Y4GaN3 (0001) (P6_3/mmc)
functional: r²SCAN
surface energy: 1.6 J m⁻²

Cs2GeCl4 (001) (P2_12_12)
functional: r²SCAN+rVV10
surface energy: 0.2 J m⁻²

MgCdZn2Te4 (I-42m), (110) surface
functional: r²SCAN
surface energy: 0.3 J m⁻²

HoErOsB6 (Pbam), (311) surface
functional: LDA
surface energy: 2.8 J m⁻²

AlTi4N4 (0001) (P6_3/mmc)
functional: r²SCAN
surface energy: 2.5 J m⁻²

Ca2Bi2O7 (10-10) (P3_121)
functional: r²SCAN
surface energy: 1.1 J m⁻²

Cd3(CO3)2 (10-14) (R-3c)
functional: r²SCAN
surface energy: 0.1 J m⁻²

N-Nb2O5 (001)
functional: r²SCAN
surface energy: 0.6 J m⁻²

AlSbTeO6 (P312), (11-20) surface
functional: r²SCAN+D4
surface energy: 1.0 J m⁻²

ordered TiRu2Sn0.5Ge0.5 (112) (P4/mmm)
functional: r²SCAN
surface energy: 2.3 J m⁻²

NaSnP (0001) (R-3m)
functional: r²SCAN+rVV10
remark: may be polar
surface energy: 0.8 J m⁻²

WMo2Fe3Ge3 (11-20) (P3m1), spin-unpolarized
functional: r²SCAN
surface energy: 2.8 J m⁻²

ZnGa2TeSe3 (1-10) (P1)
functional: r²SCAN+rVV10
remark: may be polar
surface energy: 0.6 J m⁻²

InAs3O9 (001) (Pna2_1)
functional: r²SCAN
surface energy: 0.7 J m⁻²

GaWTe3 (0001) (P3)
functional: r²SCAN+D4
surface energy: 0.1 J m⁻²

Na2Mo2O7 (110) (C2/m)
functional: PBEsol
surface energy: 0.2 J m⁻²